Relaxed structures from a DFT study of these cases:
- an O vacancy with added Cl near the interface of amorphous SiO2 on β-Ga2O3(-201)
- an O vacancy near the interface of amorphous SiO2 on β-Ga2O3(-201)

They can include metastable forms and reference structures, such as a clean host or a free molecule. Learned potentials proposed many of the starting structures, and made any amorphous part.

A periodic cell (ClGa60O155Si33, net moment 1 μB), relaxed in HSE06:
249
Lattice="10.5862 0 0 0.3246 10.5813 0 0 0 27.0751" pbc="T T T"
Ga 4.104 6.855 0.311
Ga 7.991 0.618 0.366
Ga 10.256 2.923 0.662
Ga 1.753 4.789 0.699
O 9.771 1.144 0.839
O 3.503 5.192 0.846
O 5.819 7.206 0.918
O 8.041 9.427 0.903
O 1.422 3.053 1.116
O 8.97 6.574 1.065
O 2.064 0.341 1.218
Ga 6.374 8.868 1.335
O 10.762 8.909 1.27
O 6.933 1.669 1.397
O 3.036 8.024 1.383
O 4.109 2.408 1.481
O 6.285 4.507 1.469
O 5.131 10.137 1.531
O 9.061 3.897 1.584
O 0.825 6.011 1.688
Ga 4.55 4.115 2.216
Ga 0.145 0.105 2.275
Ga 5.312 1.242 2.331
Ga 7.43 3.26 2.294
Ga 6.572 6.133 2.339
Ga 9.028 8.488 2.276
Ga 2.469 2.124 2.405
Ga 1.481 7.575 2.426
Ga 3.52 9.635 2.418
Ga 9.681 5.5 2.549
O 7.195 8.036 2.981
O 0.776 1.557 3.298
O 1.703 9.339 3.326
O 9.517 10.086 3.252
O 2.966 3.712 3.392
O 5.066 5.71 3.387
O 10.031 7.319 3.422
O 3.472 0.772 3.454
O 5.773 2.899 3.451
O 7.945 5.361 3.455
O 6.359 0.128 3.63
O 8.521 2.302 3.643
O 10.713 4.409 3.726
O 4.534 8.566 3.676
O 2.316 6.564 3.787
Ga 8.026 0.631 4.162
Ga 10.214 2.714 4.183
Ga 1.835 4.851 4.229
Ga 4.038 6.904 4.266
Ga 6.187 9.078 4.259
Ga 1.536 9.447 5.219
Ga 3.408 0.959 5.295
Ga 5.583 3.109 5.258
Ga 7.763 5.26 5.296
Ga 9.928 7.352 5.289
O 7.272 3.584 5.846
O 3.208 9.865 5.837
O 5.086 1.436 5.864
O 9.455 5.68 5.884
O 1.022 7.8 5.85
O 0.034 0.06 5.98
O 7.878 0.738 6.034
O 6.576 6.451 6.025
O 8.718 8.539 5.994
O 2.255 2.166 6.069
O 10.083 2.84 6.051
O 4.43 4.295 6.062
O 1.668 4.95 6.09
O 3.844 7.064 6.107
O 6.012 9.193 6.079
Ga 0.675 1.586 7.036
Ga 8.286 2.49 7.05
Ga 9.379 10.067 7.022
Ga 6.09 0.386 7.113
Ga 2.882 3.713 7.086
Ga 10.496 4.581 7.1
Ga 5.047 5.824 7.092
Ga 2.07 6.707 7.085
Ga 7.193 7.959 7.104
Ga 4.221 8.828 7.115
O 9.482 1.244 8.046
O 6.763 1.909 8.14
O 1.095 3.345 8.128
O 8.938 3.982 8.139
O 3.26 5.454 8.105
O 0.523 6.123 8.122
O 5.441 7.586 8.096
O 2.67 8.24 8.11
O 7.599 9.712 8.085
O 4.829 10.395 8.085
O 10.394 8.985 8.247
O 1.658 0.508 8.272
O 3.916 2.67 8.337
O 6.096 4.753 8.298
O 8.244 6.851 8.289
Ga 9.925 7.316 8.841
Ga 3.331 1.008 8.858
Ga 5.597 3.097 8.945
Ga 7.77 5.183 8.893
Ga 1.492 9.422 8.867
Ga 9.336 1.37 9.876
Ga 0.957 3.447 9.995
Ga 3.129 5.564 9.955
Ga 5.303 7.674 9.962
Ga 7.423 9.851 9.965
O 4.824 5.979 10.441
O 7.01 8.123 10.416
O 9.139 10.29 10.41
O 0.4 1.799 10.538
O 2.63 3.913 10.58
O 3.078 1.175 10.669
O 9.828 7.355 10.7
O 4.232 8.914 10.73
O 1.303 9.44 10.699
O 5.927 0.395 10.779
O 5.636 3.268 10.792
O 7.671 5.246 10.76
O 2.072 6.807 10.801
O 10.394 4.633 10.863
O 8.339 2.376 11.144
Ga 10.191 9.198 11.626
Ga 4.237 0.017 11.702
Ga 0.512 6.219 11.675
Ga 7.97 7.092 11.665
Ga 5.733 4.923 11.777
Ga 2.731 8.384 11.795
Ga 1.439 0.722 11.851
Ga 8.81 4.166 11.874
Ga 6.401 1.873 11.982
Ga 3.484 2.89 12.007
O 8.621 8.678 12.523
O 10.369 0.201 12.635
O 6.336 6.495 12.56
O 2.945 10.071 12.621
O 4.678 1.639 12.678
Ga 9.107 1.468 12.803
O 4.176 4.473 12.822
O 0.717 7.865 12.847
O 1.889 2.337 12.875
O 8.981 5.908 12.917
O 1.42 5.177 12.998
O 3.717 7.329 13.093
O 7.483 0.819 13.17
O 6.915 3.654 13.156
O 9.677 3.147 13.264
Ga 3.076 5.732 13.603
Ga 0.816 3.564 13.706
Ga 5.507 7.462 13.897
Cl 5.514 9.718 13.918
Ga 7.903 9.55 14.008
Si 8.474 6.402 14.44
O 7.376 7.578 14.55
Si 0.571 7.845 14.477
Si 6.985 3.76 14.809
O 9.808 7.134 15.039
O 0.869 9.338 14.976
O 1.69 6.822 15.062
O 7.914 5.057 15.161
O 0.728 4.172 15.428
O 7.605 2.425 15.5
O 5.512 3.948 15.502
O 4.837 7.076 15.541
O 9.336 0.411 15.703
O 3.13 5.094 15.669
Si 1.506 5.455 15.957
Si 0.541 10.408 16.137
O 1.236 1.079 16.332
Si 8.116 1.217 16.432
Si 4.204 4.073 16.423
O 3.283 2.754 16.475
Si 4.867 7.966 16.846
O 3.924 9.31 16.891
O 6.886 0.307 16.973
O 6.398 8.433 17.176
Si 2.179 1.954 17.339
O 0.934 5.908 17.37
O 0.562 9.509 17.466
O 8.892 1.737 17.736
O 4.525 4.567 17.937
Si 6.772 9.733 18.048
O 4.26 7.131 18.11
O 8.09 4.141 18.23
O 3.087 1.012 18.258
Si 3.839 10.058 18.34
O 1.329 2.888 18.359
Si 0.195 6.239 18.773
O 9.162 6.402 18.761
Si 8.444 2.724 18.903
Si 4.892 5.867 18.865
O 6.488 6.115 18.88
O 5.388 10.058 18.88
Si 1.024 9.166 18.973
O 8.013 9.458 19.058
Si 7.913 5.451 19.161
O 2.605 9.418 19.195
O 0.79 7.616 19.315
O 7.082 2.193 19.609
Si 0.641 3.41 19.74
O 0.579 5.02 19.738
O 9.727 2.818 19.875
O 10.568 10.05 19.857
Si 9.022 9.756 20.293
O 4.32 5.803 20.371
O 7.91 4.947 20.697
O 8.126 0.423 21.12
Si 6.967 1.529 21.09
O 1.418 3.036 21.08
O 5.518 0.857 21.32
O 9.12 8.523 21.337
O 3.339 10.264 21.748
Si 4.412 5.543 21.981
O 7.356 2.699 22.13
Si 7.318 4.316 22.071
Si 4.155 0.8 22.188
O 3.557 2.278 22.182
O 5.754 4.68 22.227
Si 2.351 3.314 22.36
O 3.045 4.769 22.392
O 0.902 8.774 22.558
Si 9.845 8.633 22.786
Si 2.181 9.763 22.832
O 4.533 6.851 22.93
O 8.284 4.892 23.219
O 1.205 0.571 23.299
O 9.291 9.981 23.511
O 9.346 7.32 23.592
O 4.556 0.508 23.723
O 1.478 3.078 23.727
O 3.074 9.174 24.036
Si 8.283 6.211 24.151
O 6.751 6.649 24.245
Si 0.931 1.704 24.391
Si 5.237 7.173 24.387
O 9.939 1.589 24.729
O 5.535 8.755 24.657
Si 4.408 9.879 24.661
Si 8.999 0.243 24.887
O 7.683 0.739 25.644
O 8.705 5.811 25.638
O 4.305 6.67 25.589
O 1.681 1.416 25.809
O 9.914 9.713 25.928
O 4.079 10.449 26.139
O 0.224 7.243 26.312
O 1.792 9.377 26.326
Si 2.257 0.162 26.669
O 10.704 4.653 26.723
Si 0.362 8.79 26.7
Si 9.785 6.058 26.787

A periodic cell (ClGa60O155Si33, charge -1), relaxed in HSE06:
249
Lattice="10.5862 0 0 0.3246 10.5813 0 0 0 27.0751" pbc="T T T"
Ga 4.095 6.859 0.321
Ga 7.983 0.618 0.369
Ga 10.247 2.925 0.67
Ga 1.748 4.787 0.705
O 9.764 1.144 0.836
O 3.498 5.19 0.841
O 5.813 7.208 0.919
O 8.031 9.426 0.897
O 1.416 3.049 1.11
O 8.964 6.583 1.069
O 2.057 0.341 1.216
Ga 6.365 8.87 1.349
O 10.757 8.912 1.266
O 6.919 1.671 1.389
O 3.022 8.026 1.38
O 4.1 2.404 1.477
O 6.276 4.505 1.464
O 5.119 10.137 1.528
O 9.046 3.906 1.571
O 0.81 6.02 1.671
Ga 4.544 4.111 2.218
Ga 0.138 0.102 2.278
Ga 5.301 1.239 2.335
Ga 7.42 3.259 2.294
Ga 6.563 6.131 2.339
Ga 9.021 8.483 2.271
Ga 2.462 2.12 2.406
Ga 1.469 7.574 2.434
Ga 3.513 9.632 2.428
Ga 9.669 5.502 2.557
O 7.191 8.032 2.978
O 9.507 10.083 3.241
O 0.767 1.557 3.29
O 1.695 9.338 3.323
O 5.763 2.897 3.446
O 2.957 3.711 3.382
O 5.055 5.707 3.38
O 10.028 7.318 3.418
O 3.465 0.769 3.453
O 7.933 5.357 3.452
O 6.357 0.116 3.614
O 8.52 2.292 3.621
O 10.714 4.398 3.702
O 4.537 8.553 3.663
O 2.316 6.551 3.77
Ga 8.019 0.627 4.161
Ga 10.206 2.71 4.184
Ga 1.829 4.844 4.234
Ga 4.033 6.898 4.273
Ga 6.185 9.072 4.268
Ga 1.52 9.447 5.226
Ga 3.394 0.953 5.303
Ga 5.567 3.11 5.26
Ga 7.744 5.266 5.301
Ga 9.91 7.357 5.293
O 5.078 1.429 5.844
O 7.263 3.579 5.821
O 1.012 7.791 5.829
O 3.201 9.852 5.818
O 9.447 5.675 5.855
O 0.014 0.064 5.963
O 7.865 0.741 6.022
O 10.071 2.84 6.04
O 6.552 6.458 6.011
O 8.693 8.545 5.974
O 2.236 2.167 6.053
O 4.41 4.296 6.052
O 1.653 4.947 6.083
O 3.825 7.061 6.104
O 5.995 9.19 6.076
Ga 0.659 1.585 7.04
Ga 8.269 2.494 7.047
Ga 9.356 10.07 7.025
Ga 6.071 0.387 7.115
Ga 2.865 3.708 7.09
Ga 10.478 4.583 7.097
Ga 5.027 5.826 7.102
Ga 2.05 6.705 7.088
Ga 7.17 7.964 7.114
Ga 4.201 8.823 7.126
O 9.469 1.244 8.032
O 6.742 1.917 8.115
O 1.08 3.342 8.114
O 8.916 3.993 8.112
O 3.239 5.448 8.099
O 0.498 6.128 8.1
O 5.419 7.582 8.099
O 2.64 8.241 8.098
O 7.584 9.717 8.074
O 4.805 10.397 8.061
O 1.654 0.494 8.248
O 10.382 8.978 8.22
O 3.905 2.656 8.324
O 6.09 4.742 8.271
O 8.236 6.843 8.256
Ga 9.906 7.319 8.844
Ga 3.32 0.996 8.875
Ga 5.581 3.097 8.944
Ga 7.753 5.187 8.899
Ga 1.466 9.422 8.877
Ga 9.322 1.372 9.873
Ga 0.941 3.439 9.991
Ga 3.11 5.559 9.959
Ga 5.287 7.662 9.991
Ga 7.391 9.862 9.975
O 4.812 5.952 10.415
O 7.004 8.124 10.381
O 9.114 10.288 10.389
O 0.405 1.778 10.498
O 2.619 3.898 10.562
O 5.852 0.415 10.698
O 3.047 1.155 10.669
O 7.654 5.261 10.747
O 9.814 7.352 10.688
O 4.189 8.907 10.711
O 1.257 9.43 10.697
O 5.623 3.279 10.78
O 10.381 4.635 10.825
O 2.045 6.796 10.789
O 8.343 2.423 11.064
Ga 0.474 6.218 11.666
Ga 7.944 7.122 11.694
Ga 10.132 9.204 11.653
Ga 4.535 10.579 11.732
Ga 1.405 0.718 11.842
Ga 8.794 4.161 11.841
Ga 5.729 4.921 11.797
Ga 2.691 8.384 11.795
Ga 6.351 1.868 11.93
Ga 3.446 2.892 12.012
O 6.282 6.546 12.489
O 10.334 0.214 12.623
O 8.605 8.651 12.557
O 2.896 10.068 12.619
O 4.637 1.65 12.659
Ga 9.046 1.461 12.808
O 4.144 4.478 12.818
O 0.723 7.861 12.849
O 1.855 2.334 12.865
O 8.983 5.879 12.897
O 1.388 5.165 12.976
O 7.404 0.906 13.076
O 6.894 3.733 13.143
O 3.698 7.334 13.067
O 9.656 3.141 13.236
Ga 3.039 5.752 13.56
Ga 0.782 3.558 13.7
Cl 5.534 9.7 13.819
Ga 5.517 7.481 13.887
Ga 8.085 9.467 14.309
Si 8.504 6.32 14.446
Si 0.581 7.828 14.478
O 7.341 7.399 14.585
Si 7.018 3.738 14.794
O 1.71 6.785 15.038
O 9.83 7.087 15.031
O 0.909 9.307 15.009
O 8.048 4.944 15.181
O 0.768 4.145 15.43
O 7.579 2.363 15.451
O 5.565 3.997 15.518
O 4.784 7.138 15.526
O 9.531 0.584 15.73
O 3.157 5.087 15.734
Si 1.537 5.432 15.961
Si 0.645 10.424 16.147
O 1.427 1.016 16.366
Si 8.159 1.185 16.386
O 3.399 2.745 16.541
Si 4.267 4.097 16.452
Si 4.87 8.001 16.838
O 3.95 9.36 16.927
O 6.941 0.309 17.03
O 6.412 8.434 17.166
Si 2.289 1.941 17.386
O 0.933 5.911 17.356
O 0.596 9.533 17.488
O 8.865 1.783 17.713
O 4.605 4.598 17.965
O 4.279 7.16 18.115
Si 6.814 9.714 18.055
O 8.054 4.181 18.249
O 3.178 1.04 18.37
O 1.375 2.872 18.363
Si 3.892 10.071 18.393
Si 0.228 6.241 18.772
O 9.197 6.406 18.799
Si 8.431 2.75 18.882
Si 4.927 5.912 18.88
O 6.518 6.191 18.949
O 5.443 10.024 18.924
Si 1.061 9.172 18.983
O 8.052 9.409 19.067
Si 7.929 5.482 19.192
O 2.637 9.431 19.225
O 0.834 7.615 19.314
O 7.087 2.219 19.627
Si 0.659 3.408 19.722
O 0.632 5.02 19.728
O 9.733 2.849 19.841
O 10.599 10.037 19.886
Si 9.047 9.744 20.295
O 4.332 5.834 20.382
O 7.934 4.961 20.726
O 8.139 0.42 21.107
Si 6.986 1.534 21.092
O 1.41 3.028 21.082
O 5.537 0.863 21.342
O 9.133 8.519 21.352
O 3.355 10.262 21.761
Si 4.421 5.546 21.981
O 7.375 2.696 22.145
Si 7.329 4.315 22.084
Si 4.168 0.804 22.195
O 3.561 2.278 22.18
O 5.761 4.677 22.232
Si 2.353 3.314 22.351
O 3.053 4.767 22.383
O 0.913 8.77 22.578
Si 9.853 8.632 22.799
Si 2.19 9.764 22.839
O 4.537 6.847 22.943
O 8.283 4.887 23.245
O 1.211 0.573 23.299
O 9.298 9.985 23.515
O 9.349 7.322 23.609
O 4.558 0.518 23.736
O 1.485 3.081 23.725
O 3.081 9.176 24.044
Si 8.285 6.213 24.167
O 6.753 6.653 24.258
Si 0.939 1.707 24.39
Si 5.239 7.176 24.397
O 9.947 1.591 24.731
O 5.542 8.76 24.657
Si 4.414 9.884 24.668
Si 9.004 0.248 24.891
O 7.686 0.747 25.643
O 4.303 6.681 25.597
O 8.703 5.817 25.655
O 1.692 1.417 25.805
O 9.912 9.715 25.93
O 4.082 10.448 26.146
O 0.223 7.247 26.309
O 1.789 9.383 26.32
Si 2.257 0.163 26.672
O 10.703 4.654 26.72
Si 0.362 8.793 26.7
Si 9.79 6.061 26.8
